At the r2SCAN level, neutral Cu on the In site in 3R-CuInO2 (vs. pure elements, 28 atoms/cell) shows an energy of formation of 3.10 eV.

At the r2SCAN+D3(BJ) level, a sheet of Sn4TeS3Se4 (P3m1) (2 layers) shows a cleavage energy of 0.31 J/m^2.

At the LDA level, SrAuSi3(100) (No. 107) (8.8-Å-thick slab) (remark: doubtful: it includes the strain energy of another functional's geometry) shows a γ_surf of 1.02 J/m^2.

According to r2SCAN+D4, a (110)-oriented film of CsI (ca. 11 Å thick, outermost cesium exchanged for thallium) has a theoretical Eg (direct) of 3.179 eV.

According to RPBE, Sn2CGe(11-20) (No. 160) (6.0-Å-thick slab) has an EA of 4.07 eV.

At the PBEsol level, SnSi5Ge6 (No. 6) shows a ΔEf of 0.04 eV per atom.

At the PBE+D3(BJ) level, neutral H at an interstitial site in SiO2 (No. 1) (24-atom simulation cell) shows a total spin magnetic moment of the cell of 1 μB and a largest on-site spin moment of 0.974 μB.

At the SevenNet-0 (machine-learned potential) level, PtNiGeSi (No. 31) shows a V/N of 14.5 Å³/atom.

At the HSE06 level, W2SSe3 (No. 156) shows a theoretical widest band gap in the vicinity of the Fermi level of 1.441 eV and a theoretical occupied-unoccupied gap of 1.441 eV.

At the optB88-vdW level, AlB3N2P2 (P21/m) shows a directionally averaged hole effective mass (harmonic mean) of 0.490 mₑ.

At the r2SCAN level, HfTiN2(010) (No. 59) (4.4-Å-thick slab) shows a workfunction of 2.69 eV.

According to PBE, Sn4Se5S3 (No. 1) (remark: doubtful: it includes the strain energy of another functional's geometry) has a ΔEf of -0.30 eV per atom.